Calculated properties

Q: What does r2SCAN ΔSCF on r2SCAN+rVV10 geometries give for a surface Ir atom (bonded to O and 9 Ir, and to C of the adsorbate; 1.1 Å below the adsorbate-free surface's top heavy atom; one of 2 alike) beside intact adsorbed CH2 on Ir(111) surface with a 1/4 ML (2×2) oxygen overlayer in fcc hollow sites (adsorption density 0.98 nm⁻²) (remark: partly dissociated, with a bond stretched by over 18%; at best metastable, as a reacted form is lower)?
A: The binding energy Eb of the iridium 4f7/2 level with respect to the Fermi energy after calibration to one experimental line is 60.99 eV, the ΔEB(Ir 4f7/2) relative to the substrate line is 0.18 eV, the initial-state contribution to the Ir 4f7/2 core-level shift relative to the substrate peak is 0.05 eV and the core-hole screening contribution to the Ir 4f7/2 BE shift relative to the substrate signal is 0.13 eV.